| Compound | System | Method | Remark | Result |
|---|---|---|---|---|
| SiClOCH(CH₂N(CH₃)₂)(CH₃) adsorbate on Si-terminated NiSi₂(111) | - | RPBE//rev-vdW-DF2 | the same calculation in rev-vdW-DF2 missed its lab check | formation energy (against CH4(g), NH3(g), H2O(g), SiH4(g), HCl(g) and H2(g)) 5.04 eV |
| SiH₂F on Si-terminated Mo₅Si₃(110) | - | r2SCAN+rVV10//rev-vdW-DF2 | the same calculation in rev-vdW-DF2 missed its lab check | formation energy referenced to gas-phase HF, SiH₄ and H₂ -2.65 eV |
| CH₂C(O)CHC(CH)O adsorbed on I-precovered Rh(111) with 3.0 I atoms per nm² | cell cross-section 1.01 nm^2 | rev-vdW-DF2 | this method missed its lab check on clean surfaces | formation energy referenced to gas-phase CH₄, H₂O and H₂ 5.65 eV; change in adsorbate binding energy from the clean surface (positive = weakened, negative = strengthened) 0.11 eV |
| adsorbed Ir(CH₂CHCH₂)₂(CH₂CHCH) on Al/Ir-terminated IrAl(110) | - | r2SCAN+rVV10//rev-vdW-DF2 | the same calculation in rev-vdW-DF2 missed its lab check | formation energy relative to Ir(s), CH₄(g) and H₂(g) 8.63 eV |
| substitutional N on the O site in amorphous In-Ga-O (In:Ga = 3:1) | O site with In nearest neighbors at 2.15, 2.16, 2.17 and 2.21 Å before doping, E_C − E_F = 0, energies referred to ½N₂ and ½O₂ | HSE | a learned potential made the glass; not checked against measurements, and a related check on crystals missed; one site in one model; includes a lasting rearrangement of the glass | formation energy in charge state +1 5.97 eV |
| O-site F dopant in amorphous InGaZnO (In/Ga/Zn = 3/1/1) | oxygen position formerly bound to zinc at 1.96, 2.06 and 2.14 Å and indium at 2.08 Å, Fermi level at the bottom of the conduction band, relative to half a molecule each of F₂ and O₂ | HSE | a learned potential made the glass; not checked against measurements; one site in one model; the ion has left its site, so it's more like an interstitial near a neutral vacancy | formation energy in charge state -1 0.15 eV |
| SiHBr adsorbed on the Mo(321) surface | - | r2SCAN+rVV10//rev-vdW-DF2 | the same calculation in rev-vdW-DF2 missed its lab check; some starts fell apart, so it may be short-lived | formation energy referenced to gas-phase SiH₄, HBr and H₂ -3.54 eV |
| adsorbed Ru(CH₃C(CH₂)C(CH₂)CH₂) fragment on the Al-terminated (100) facet of RuAl | - | rev-vdW-DF2 | this method missed its lab check | formation energy relative to Ru(s), CH₄(g) and H₂(g) 5.26 eV |
| Ru(CH₂CHCHCH₂) adsorbed on O-precovered Ru(0001) with 11.8 O atoms per nm² | cell cross-section 1.02 nm^2 | RPBE//rev-vdW-DF2 | the same calculation in rev-vdW-DF2 missed its lab check on clean surfaces | formation energy relative to Ru(s), CH₄(g) and H₂(g) 5.94 eV; change in adsorbate binding energy from the clean surface (positive = weakened, negative = strengthened) 0.77 eV |
| amorphous InGaZnO₄ containing an O_i defect | at a site where it rests at charge 0 as a peroxide ion, with O bonded to Ga at 1.96 Å, Zn at 2.07 Å, In at 2.38 Å, and O bonded to Ga at 2.05 Å, Ga at 2.12 Å, In at 2.38 Å, Fermi level at the conduction band minimum, against ½O2 | DD-PBE0 | a learned potential made the glass; not checked against measurements, and a related check on crystals missed; one site in one model | formation energy in charge state 0 0.78 eV |
| CoCp(CO) adsorbed on Co/Si-terminated CoSi(100) | - | RPBE//rev-vdW-DF2 | the same calculation in rev-vdW-DF2 missed its lab check; some starts fell apart, so it may be short-lived | E_f (vs. Co(s), CH₄(g), H₂O(g), H₂(g)) 7.48 eV |
| cyclo[C(CCH)CHCHCHCH] adsorbed on Al/Co-terminated CoAl(110) | - | rev-vdW-DF2 | this method missed its lab check | formation energy referenced to gas-phase CH₄ and H₂ 6.94 eV |
| V_O near the interface of an amorphous Al₂O₃ layer on bixbyite In₂O₃(001) | 0.0 Å into the bixbyite In2O3 from interface 1, at a site bonded to 1 Al + 2 In, Fermi level at the VBM of bixbyite In2O3, against O2 molecules | r²SCAN | one site in one model; not checked against measurements | defect formation energy in charge state +1 3.26 eV |
| SiN adsorbed on θ-CuAl₂(001) with Al termination | - | optB88-vdW//rev-vdW-DF2 | the same calculation in rev-vdW-DF2 missed its lab check | formation energy referenced to gas-phase NH₃, SiH₄ and H₂ -0.34 eV |
| Al(CH3)F adsorbed on Al-terminated Al3Ti(110) | - | r2SCAN+rVV10//rev-vdW-DF2 | the same calculation in rev-vdW-DF2 missed its lab check | E_f (vs. Al(s), CH₄(g), HF(g), H₂(g)) -2.04 eV |
| adsorbed Ti(CH₂)(CH₃) on N/Ti-terminated TiN(100) | - | optB88-vdW//rev-vdW-DF2 | the same calculation in rev-vdW-DF2 missed its lab check | formation energy relative to Ti(s), CH₄(g) and H₂(g) 1.65 eV |
| NH2 adsorbed on Al/Ni-terminated NiAl(110) | - | optB88-vdW//rev-vdW-DF2 | the same calculation in rev-vdW-DF2 missed its lab check | formation energy referenced to gas-phase NH₃ and H₂ -0.53 eV |
| IrCp adsorbed on Ir(111) precovered with 5.8 O per nm² | cell cross-section 1.03 nm^2 | RPBE//rev-vdW-DF2 | the same calculation in rev-vdW-DF2 missed its lab check on clean surfaces | formation energy relative to Ir(s), CH₄(g) and H₂(g) 6.38 eV; change in adsorbate binding energy from the clean surface (positive = weakened, negative = strengthened) 0.32 eV |
| CCCH₂CH(O)CC adsorbed on the W(110) surface | - | r2SCAN+rVV10//rev-vdW-DF2 | the same calculation in rev-vdW-DF2 missed its lab check | formation energy referenced to gas-phase CH₄, H₂O and H₂ 4.12 eV |
| chain-C6 adsorbed on Si-terminated PtSi(011) (axes b < a < c) | chain-C6: a chain of bare carbon atoms | rev-vdW-DF2 | this method missed its lab check | formation energy referenced to gas-phase CH₄ and H₂ 11.99 eV |
| O vacancy near the amorphous SiO₂/amorphous InGaZnO₄ interface | 4.3 Å into the a-InGaZnO₄ layer from interface 2, bonded to 4 Zn, E_F at E_V(a-InGaZnO₄), reference: O₂ molecules | r²SCAN | one site in one model; a nearby site is lower; a lower state of another sort isn't counted; not converged with the cell's size; a lower structure may be missing; not checked against measurements | defect formation energy in charge state +2 0.36 eV |
| interstitial O in amorphous In-Ga oxide (In:Ga = 1:5) | at a site where it rests at charge 0 as a peroxide ion, with O bonded to Ga at 1.95 Å, Ga at 1.98 Å, and O bonded to Ga at 1.92 Å, In at 2.58 Å, Fermi level at the conduction band minimum, against ½O2 | HSE06 (relaxed in HSE06) | a learned potential made the glass; not checked against measurements, and a related check on crystals missed; one site in one model | formation energy in charge state 0 1.21 eV; formation energy in charge state -1 -0.20 eV; formation energy in charge state -2 -1.98 eV |
| interstitial O₂ molecule in a-InGaZnO of composition In:Ga:Zn = 2:1:2 | next to a cavity, relaxed structure at charge 0: triplet O₂ bound to Zn through one O at 2.36 Å, second O not metal-bound, E_F at CBM, vs. O₂(g) | r²SCAN | a learned potential made the glass; not checked against measurements, and a related check on crystals missed; without dispersion; one site in one model | formation energy in charge state 0 0.85 eV; formation energy in charge state -2 0.80 eV |
| O vacancy near the interface of SiO₂ on the ±c polar faces of 4H-SiC | 3.4 Å into the amorphous SiO2 from interface 1, the Si face, (0001), of 4H-SiC against SiO2, at a site bonded to 2 Si, Fermi level at the VBM of 4H-SiC, against O2 molecules | r²SCAN | one site in one model; not checked against measurements | defect formation energy in charge state +2 5.09 eV; defect formation energy in charge state +1 5.80 eV; defect formation energy in charge state 0 6.03 eV |